First-principles data

formula, space group, case, theory, remark, result, measured
ZrNb3Pt8, Immm, -, SevenNet-l3i5 (machine-learned potential), -, mean atomic volume 16.9 Å³ per atom, -
SrCuZnAs2, I-4m2, -, MS-B86bl, -, average DOS within approximately ±0.2 eV of the Fermi level 0.350 states/eV per atom, -
B6P5Sb, Cm, -, GFN1-xTB (tight binding), -, mean atomic volume 12.7 Å³ per atom, -
WPd7, I4/mmm, at 1.5 GPa, DFT-PBEsol, -, mean atomic volume 14.5 Å³ per atom, -
CaCu4In, F-43m, +1% biaxial strain in the (110) plane, DFT-PBEsol, -, average DOS within approximately ±0.2 eV of the Fermi level 0.458 states/eV per atom; E_strain 1.470 meV atom⁻¹; mean in-plane stress σ_∥ (positive = tensile) 1.712 GPa, -
AlNb3, Immm, -, DFT-r2SCAN, -, mean atomic volume 17.6 Å³ per atom, -
BaZrO3, R-3, on the lattice of SrZrO3, DD-RSH-CAM, -, calculated E_g^dir 7.179 eV, "unstrained BaZrO3 (cubic perovskite, Pm-3m): smallest direct gap 5.3 eV (Γ-Γ)"
2H-niobium disulfide, -, -, rVV10, -, ΔE_f -1.16 eV atom⁻¹, NbS2 (phase not stated): formation enthalpy -356 kJ/mol (298.15 K)
SrFe2O6, P63/mcm, -, DFT-r2SCAN, not the ground state, ΔE_f -1.75 eV atom⁻¹, -
Nb2GaAl3, R-3m, -, DFT-r2SCAN, -, elastic tensor component C44 95.68 GPa; ν_VRH 0.239; polycrystalline longitudinal sound velocity 6.828 km/s; transverse acoustic velocity v_T in polycrystalline form 4.000 km/s; Debye temperature Θ_D from the average sound velocity 528.5 K, -
HfTa2CrC4, C2/m, -, MACE-MPA-0 (machine-learned potential), -, lowest Γ-point phonon frequency excluding acoustic modes (imaginary reported as negative) 55.12 1/cm, -
barium metasilicate, P2_12_12_1, -2.4% biaxial strain in the (100) plane, M05, -, calculated electronic band gap 7.81 eV, -